Calculated properties

| Compound | Space group | Case | Functional | Result |
|---|---|---|---|---|
| monoclinic ordered Sc0.5In0.5N | C2/m | - | LDA | E_form -1.12 eV/atom |
| tetragonal ordered Si0.5Ge0.5O2 (100) surface | P-42_1m | slab thickness = 6.5 Å | rigid-ion Morse (force field) | surface energy 1.90 J/m² |